DFT results

KGeNO(100) surface (space group Pca21, No. 29), 5.7 Å thick
functional: GAM
E_vac − E_CBM: 1.9 eV